Computed values

Compound	System	Method	Remark	Shortest Cl(adsorbate)–Zr(surface) bond length [angstrom]	Length of the longest bond from chlorine to surface zirconium [angstrom]	Vertical offset Δz from the highest non-H atom of the pre-adsorption surface [angstrom]
pristine monoclinic ZrO2(001)	Cl atom (bonded to 2 Zr of the surface) of reacted SiMe3Cl (split into C3H9Si (on O) and Cl (on Zr)), at a coverage of 0.93/nm²	r²SCAN+rVV10	the surface is metastable, as it has a lower form; other products may be lower	2.48	2.90	0.9